atomic F adsorbed on AlN(10-10), with one OH on each top Al and one H on each top N, coverage 1.08 per nm² | HSE06-D3//r2SCAN+rVV10 (remark: not checked against measurements; the surface is metastable, as it has a lower form; a bond of the surface opens) | adsorption energy (negative if bound) -1.75 eV | energy of adsorption from half an isolated F2 molecule -0.98 eV
hydroxylated α-Al2O3(0001) (15.3 bridging OH/nm²), band of the Al-O stretch of OH bonded to two Al (one mode per cell) at the reacting site after the step O-H* + MoCl5 → O-MoCl4* + HCl, 1.4 nm² surface cell | DFT-PBEsol (remark: the product may have lower forms) | d_avg of the bonds involved in the stretching mode 1.797 Å
Ir(CH2CHCH2)3* + H* → Ir(CH2CHCH2)2* + CH3CHCH2* on the Si-terminated IrSi(011) surface (b < a < c) | harmonic transition-state theory on rev-vdW-DF2 (remark: this method missed its lab check on barriers; DFT didn't follow the whole path) | log10 of the forward rate constant in site⁻¹ s⁻¹ at 200 °C and unit coverages 2.9 | log10 of the forward rate constant in site⁻¹ s⁻¹ at 300 °C and unit coverages 4.7 | log10 of the forward rate constant in site⁻¹ s⁻¹ at 400 °C and unit coverages 6.1 | log10(k_rev/s⁻¹) at 300 °C, per site at unit coverages -8.5
gaseous Ni(EtCp)(OH), name: (ethylcyclopentadienyl)(hydroxo)nickel | r2SCAN-D4//ωB97X-D3(BJ) (remark: not checked against measurements) | vertical IP 7.58 eV | AIE 7.31 eV
Si3N4 (silicon nitride) (P63/m), β-Si3N4 type, pure shear stress on the (01-10) plane in the [2-1-10] direction | DFT-PBEsol | τ_true(γ = 1.4%) 1.53 GPa | τ_true(γ = 3.5%) 3.84 GPa | τ_true(γ = 7%) 7.69 GPa | τ_true(γ = 10.5%) 11.4 GPa | τ_true(γ = 14%) 14.9 GPa | τ_true(γ = 17.5%) 17.4 GPa
the reaction MoO2F2(g) + H2O(g) → Mo(s) + 3/2 O2(g) + 2 HF(g) | ωB97M(2) with measured sublimation enthalpies (remark: the same calculation in ωB97M-V missed its lab check) | 298 K reaction enthalpy 7.06 eV
TiSi2 (Fddd), C54 structure, axes b < a < c, in tension along [001], other stresses relaxed | DFT-r2SCAN (remark: past the first instability in r2SCAN) | true stress σ at a tensile strain of 10% 25.6 GPa | true stress σ at a tensile strain of 12.5% 27.8 GPa | true stress σ at a tensile strain of 15% 29.2 GPa | true stress σ at a tensile strain of 17.5% 30.5 GPa | true stress σ at a tensile strain of 20% 31.2 GPa | true stress σ at a tensile strain of 22.5% 31.2 GPa
ZnInGaO4 (indium gallium zinc oxide) (R3m), Zr_Zn, ordered structure, +2 charge state, defect concentration 1×10²⁰ cm⁻³, electron-phonon scattering neglected | HSE06 (partly with r2SCAN force constants) + T-matrix and Boltzmann transport (remark: the same calculation in r2SCAN missed its lab check on dopants that give free carriers; the defect's scattering is probably a little low; the real, disordered material conducts heat much less well) | ⟨τ_ph-def⁻¹⟩ at 0.5 THz (IFC perturbation only) 0.014 ns⁻¹ | ⟨τ_ph-def⁻¹⟩ at 1 THz (IFC perturbation only) 0.19 ns⁻¹ | ⟨τ_ph-def⁻¹⟩ at 1.5 THz (IFC perturbation only) 1.1 ns⁻¹ | ⟨τ_ph-def⁻¹⟩ at 2 THz (IFC perturbation only) 6.2 ns⁻¹ | ⟨τ_ph-def⁻¹⟩ at 3 THz (IFC perturbation only) 45 ns⁻¹ | ⟨τ_ph-def⁻¹⟩ at 4 THz (IFC perturbation only) 29 ns⁻¹
gas-phase dissociative ionization e⁻ + Ge(OMe)3 → Ge(OMe)2⁺ (rearranged) + OCH3 + 2 e⁻ | r2SCAN-D4//ωB97X-D3(BJ) (remark: not checked against measurements) | thermochemical threshold E_th(0 K) 10.33 eV
alpha-quartz silicon dioxide (P3221), (Ge_Si + P_Si) complex, charge 0, spin 1/2, about C1 symmetry, nucleus: P with 4 O at 1.49 to 1.55 Å, part of the defect, 3.17 Å from the atom with the most spin | r2SCAN on HSE06 geometries (remark: this charge is never the stable one; the isotropic part lacks core polarization) | ³¹P isotropic hyperfine interaction a_iso 11.2 MHz | anisotropic part of the ³¹P hyperfine tensor, (A∥ − a_iso)/2 5.43 MHz
clean Ru(0001), reaction Ta(NMe2)5 → C10H29N5Ta* + H* (by C-H scission; Ta(NMe2)5 = pentakis(dimethylamido)tantalum) at a full inhibitor layer of (dimethylamino)trimethylsilane (bound by SiMe3(NMe2) → SiC5H14N* + ½ H2; 1.9 per nm²), less one molecule per cell,, surface cell area 1.57 nm² | r2SCAN+rVV10 | interatomic distance between the reacting carbon and hydrogen atoms at the transition state 1.69 Å | interatomic distance between the reacting hydrogen and ruthenium atoms at the transition state 1.93 Å | interatomic distance between the reacting carbon and ruthenium atoms at the transition state 3.08 Å
monoclinic hafnium dioxide, (N_O + Ti_Hf) complex, charge state +3, 3-fold coordinated O site, C1 symmetry | PBEsol at r2SCAN's lattice (remark: the structure may be metastable in r2SCAN) | average distance between the defect N atom and 2 neighboring O atoms 1.438 Å
L12 lanthanum tristannide | DFT-r2SCAN (remark: not checked against measurements; the lattice has imaginary phonons at 295 K in one or more functionals) | open Fermi surface sheets as a percentage of total Fermi surface area 84 % | fraction of the total Fermi surface area in closed hole pockets 7 % | closed electron pocket share of the Fermi surface area 8 %
RhF* → Rh* + F* on the Si-terminated (011) facet of RhSi (MnP structure type, axes b < a < c) | r2SCAN+rVV10//rev-vdW-DF2 (remark: the same calculation in rev-vdW-DF2 missed its lab check; a bond is so stretched that an adsorbate may be little more than its pieces) | transition-state energy relative to the adsorbed reactant 0.28 eV
Si (silicon), (Te_Si + N_i) complex, charge +1, Cs symmetry, local vibrational mode: the 2nd highest of 3 | RPBE at r2SCAN's lattice | ω_harm (64-site cell, 1 k-point) 672 cm^-1
amorphous InGaZnO_x (In/Ga/Zn molar ratio 1/3/2), Zn atom (bonded to 4 O; 3.30 Å from the defect) at interstitial H (charge +1; as a hydroxyl; nearest metals Ga at 2.4 Å, In at 2.7 Å, In at 2.7 Å, Ga at 3.0 Å and Zn at 3.3 Å) | LAK on r2SCAN geometries (remark: such values missed their lab check; a learned potential made the glass) | ⁶⁷Zn NMR quadrupolar coupling parameter C_Q 17.9 MHz